FrBrCl [C2/m, no. 12], pressurized to 1 GPa by r2SCAN → a-axis length 21.79 Å, b 4.775 Å, c lattice constant 4.775 Å, theoretical density 4.636 g/cm3, average nearest-neighbour interatomic distance 2.899 Å, distance from chlorine to the closest atom in its first coordination shell 2.810 Å
In2Ga5P6Sb [R3m] by r2SCAN → cell volume per atom 22.9 A^3/atom
MgTiGa2 [P4/mmm] by LDA → density of states N(E) averaged over approximately E_F ± 0.2 eV 0.383 states/eV per atom, average Fermi velocity 5.195 10⁵ m/s
AlNiCo2 [P4/mmm, no. 123], pressurized to 6 GPa by revTPSS → theoretical band gap 0.00 eV
SnBeLi2Se4 [I-4, no. 82] by PET-OMAD-S (machine-learned potential) (remark: without LO-TO splitting) → maximum zone-center phonon frequency (no LO-TO splitting) 479 cm-1
Zr2NbVN4 [P3m1] by PBEsol → polycrystalline shear modulus in the Voigt-Reuss-Hill approximation 144.4 GPa, Young's modulus E in the Hill approximation 371.6 GPa, elastic tensor component C11 508.1 GPa, elastic tensor component C12 151.3 GPa, elastic tensor component C13 184.4 GPa, elastic tensor component C33 566.0 GPa
IrRuSc2 [Fm-3m, no. 225] by r2SCAN (remark: without LO-TO splitting) → maximum zone-center phonon frequency (no LO-TO splitting) 280 cm-1
Mg4Te3O [P-43m, no. 215] by PBEsol → wavenumber of the lowest-lying optical phonon at the Brillouin zone centre (negative if imaginary) 47.09 cm-1